Simulation summary

formula & space group & functional & result \\
\hline
CsHg$_{2}$AlSe$_{4}$ & I222 & r2SCAN+rVV10 & Cs 5p orbital occupancy per atom 6.0; occupied Cs 5p band center relative to the valence band maximum -7.16 eV; Hg 5d orbital occupancy per atom 9.9; occupied Hg 5d band center relative to the valence band maximum -6.39 eV; Al 3p orbital occupancy per atom 1.7; Se 4p orbital occupancy per atom 4.8 \\
C$_{12}$H$_{12}$FNO$_{3}$ & P-1 & r2SCAN+rVV10 & N 2p orbital occupancy per atom 3.6; occupied N 2p band center relative to the valence band maximum -6.72 eV; F 2p orbital occupancy per atom 5.3; occupied F 2p band center relative to the valence band maximum -6.38 eV \\
Na2U2HfS6 & C2/m & DFT (r2SCAN) & U 6d orbital occupancy per atom 2.1; U 5f orbital occupancy per atom 3.1; centre of gravity of the occupied U 5f states with respect to the Fermi energy -0.72 eV; Hf 5d orbital occupancy per atom 2.6; S 3p orbital occupancy per atom 4.7; centre of gravity of the occupied S 3p states with respect to the Fermi energy -3.99 eV \\
Mg$_{14}$NiZn & P-6m2 & DFT (r2SCAN) & Ni 3d orbital occupancy per atom 9.1; centre of gravity of the occupied Ni 3d states with respect to the Fermi energy -1.25 eV; Zn 3d orbital occupancy per atom 10; centre of gravity of the occupied Zn 3d states with respect to the Fermi energy -7.42 eV \\
C20H20CuN10O8 & P-1 & r2SCAN+rVV10 & N 2p orbital occupancy per atom 3.3; occupied N 2p band center relative to the valence band maximum -5.78 eV; H 1s orbital occupancy per atom 0.6; occupied H 1s band center relative to the valence band maximum -6.92 eV \\
Ti$_{2}$Cr$_{4}$C$_{3}$As$_{3}$ & C2/c & DFT (r2SCAN) & Ti 3d orbital occupancy per atom 2.8; centre of gravity of the occupied Ti 3d states with respect to the Fermi energy -3.25 eV; Cr 3d orbital occupancy per atom 5.0; centre of gravity of the occupied Cr 3d states with respect to the Fermi energy -2.84 eV; C 2p orbital occupancy per atom 3.4; centre of gravity of the occupied C 2p states with respect to the Fermi energy -4.20 eV \\
LiAlSi$_{2}$O$_{6}$ & P2$_{1}$/c & DFT (r2SCAN) & Al 3p orbital occupancy per atom 0.7; occupied Al 3p band center relative to the valence band maximum -4.17 eV; Si 3p orbital occupancy per atom 0.9; occupied Si 3p band center relative to the valence band maximum -4.59 eV; O 2p orbital occupancy per atom 5.2; occupied O 2p band center relative to the valence band maximum -2.76 eV \\
Lu$_{3}$Ru$_{2}$Ge$_{3}$ & Cmcm & DFT (r2SCAN) & Lu 5d orbital occupancy per atom 2.1; centre of gravity of the occupied Lu 5d states with respect to the Fermi energy -2.60 eV; Lu 4f orbital occupancy per atom 14; centre of gravity of the occupied Lu 4f states with respect to the Fermi energy -4.80 eV; Ru 4d orbital occupancy per atom 7.5; centre of gravity of the occupied Ru 4d states with respect to the Fermi energy -2.28 eV \\
Sn$_{3}$Sb$_{2}$Se$_{6}$ & P-3 & r2SCAN+rVV10 & Sn 5s orbital occupancy per atom 1.9; centre of gravity of the occupied Sn 5s states with respect to the Fermi energy -6.83 eV; Sn 5p orbital occupancy per atom 1.7; Sb 5s orbital occupancy per atom 1.8; centre of gravity of the occupied Sb 5s states with respect to the Fermi energy -10.05 eV; Sb 5p orbital occupancy per atom 2.6 \\
Sc$_{2}$MoInC & P4/mmm & DFT (r2SCAN) & Sc 3d orbital occupancy per atom 1.8; centre of gravity of the occupied Sc 3d states with respect to the Fermi energy -2.06 eV; Mo 4d orbital occupancy per atom 5.2; centre of gravity of the occupied Mo 4d states with respect to the Fermi energy -1.97 eV; In 5s orbital occupancy per atom 1.2; centre of gravity of the occupied In 5s states with respect to the Fermi energy -6.04 eV \\
Sr$_{3}$Rh$_{8}$B$_{6}$ & Fmmm & DFT (r2SCAN) & Rh 4d orbital occupancy per atom 8.3; centre of gravity of the occupied Rh 4d states with respect to the Fermi energy -3.11 eV; B 2p orbital occupancy per atom 2.4; centre of gravity of the occupied B 2p states with respect to the Fermi energy -3.93 eV \\
Y3Au2Sn4 & C2/m & DFT (r2SCAN) & Sn 5p orbital occupancy per atom 3.0; centre of gravity of the occupied Sn 5p states with respect to the Fermi energy -3.01 eV \\